Simulation summary

68.5HfO2-21SiO2-7.2Y2O3-3.3La2O3 glass (mol%)
functional: r²SCAN with HSE06's shift
remark: a learned potential made the glass
calculated Tauc-plot optical bandgap: 5.60 eV
refractive index at 633 nm: 1.970